DFT-PBEsol gives wurtzite beryllium sulphide in P6_3mc a static dielectric constant of 7.2. DFT (r2SCAN) predicts that Ga2AlN3 in Imm2 (+2% uniaxial strain along [010], other dimensions held) has a static dielectric constant of 9.5.